{"compound": "LaY3O6", "space_group": "Cm", "method": "GGA-PBEsol", "mean nearest-neighbour (NN) distance of lanthanum for a coordination number of 7 [Å]": 2.465, "mean nearest-neighbour (NN) distance of yttrium for a coordination number of 7 [Å]": 2.382}
{"compound": "LaHO2", "space_group": "P2_1/m", "method": "r²SCAN", "mean nearest-neighbour (NN) distance of lanthanum for a coordination number of 7 [Å]": 2.498}